Simulation summary

DFT-PBEsol gives Ca2TlIO6 (space group R3) a formation energy per atom of -1.65 eV/atom.